DFT results

Calculations on mode I cleavage on (11-20) in hexagonal Re (#194) (cut across the 1.38 Å interlayer gap) with DFT-r2SCAN (remark: in r2SCAN the structure is unstable, or nearly so, even before it's strained) yield a bonds cut per unit area of the cleavage plane of 56.3 per nm² and an elastic stiffness C′_33 (x′_3 along the plane normal) of 644 GPa. With DFT-r2SCAN, we obtain for mode I cleavage on (100) in orthorhombic Si2N2O (#36) (sinoite structure (c < b < a), cut through one atomic plane, its atoms split between the two halves, symmetric O termination) (remark: this cut was chosen for its relaxed work, and a flat one may break fewer bonds) a bonds cut per unit area of the cleavage plane of 7.5 per nm². With DFT-r2SCAN, we obtain for mode I cleavage on (110) in orthorhombic TiSi (#62) (FeB type structure in the b < c < a setting, separation across a 0.47 Å gap, Ti/Ti terminations) a bonds cut per unit area of the cleavage plane of 32.3 per nm² and an elastic stiffness C′_33 (x′_3 along the plane normal) of 332 GPa.